Calculated properties

Calculations on an O atom (bonded to 2 In and 2 Zn; 3.72 Å from the defect) at interstitial H (charge -1; as H on metal; nearest metals Ga at 1.7 Å, Zn at 1.8 Å, Ga at 2.5 Å, In at 2.9 Å and In at 3.2 Å) in amorphous InGaZnO4 generated with a cooling rate of 3 K/ps with HSE06 on r²SCAN geometries (remark: such values missed their lab check; a learned potential made the glass; usually not the lowest form at this charge) yield a quadrupole coupling C_Q of ¹⁷O of -3.12 MHz.